{"formula": "N on O's site with added F near the interface of amorphous SiO2 on amorphous InGaZnO4 (model 2)", "case": "1.5 Å from interface 1 on the amorphous InGaZnO4 side", "xc": "HISS", "remark": "one site in one model; one charge is only metastable; the glass itself may hold the carrier; the same calculation in HSE06 missed its lab check", "(-1/-2) charge transition level above the VBM of amorphous InGaZnO4 [eV]": 3.97}